Calculated properties

According to PBEsol, a neutral Ni-on-Co antisite in CoNi2 in Immm, no. 71 (27-atom cell, Ni-rich) has a formation enthalpy of -0.01 eV. At the r2SCAN level, Sb substituting for P in WPO5 in C2/c (1 in 4) shows an energy of substitution of 2.96 eV. At the HSE06 level, a Cs substitutional on K in KBrF6 in R-3m, no. 166 (1 in 8) shows a calculated max. energy gap near EF of 5.278 eV and a calculated HOMO-LUMO gap of 5.278 eV. At the HSEsol level, the (001) surface of Cs2Po5 in C2/m (15.9 Å film) shows a calculated band-gap energy of 0.42 eV. According to r2SCAN, a W substitutional on Ta in TaNbCo3Cu in R3m, no. 160 (1 in 4) has a N(E) within ~0.4 eV of EF of 1.249 states/eV per atom. According to PBEsol, a FeCoNi(110) slab in P4/mmm, no. 123 (3.5 Å film) has an electron work function of 4.80 eV. According to PBEsol, N substituting for O (site 2 of 3) in NaGeSbO5 in C2/c (1 in 20) has a M_tot per cell of 1 μB and a largest local spin magnetic moment μ_spin of 0.639 μB. At the MS-B86bl level, a Cl substitutional on Se in rock-salt MgSe (1 in 27) (remark: doubtful: it includes the strain energy of another functional's geometry) shows an energy of substitution of 0.79 eV.